{"formula": "Ni2UP2", "sg": "No. 129", "xc": "PBEsol", "lowest optical-branch frequency at the BZ center (negative for an imaginary mode) [1/cm]": 26.47}
{"formula": "Mo4CrNb", "sg": "No. 65", "xc": "PBEsol", "electronic density of states near the Fermi level (within about 0.2 eV) [states/eV per atom]": 0.574, "G_Hill [GPa]": 113.7, "aggregate Young's modulus Y (VRH) [GPa]": 297.3, "Poisson's ratio (Hill)": 0.307, "polycrystalline P-wave velocity [km/s]": 6.475, "transverse wave speed c_T in a polycrystalline solid [km/s]": 3.413}
{"formula": "ordered Hf0.5Ti0.5N", "sg": "No. 59", "xc": "r²SCAN", "E_form [eV/atom]": -1.97}
{"formula": "CuRu2Zr3", "sg": "No. 65", "xc": "r²SCAN", "mean atomic volume [Å^3/atom]": 17.3}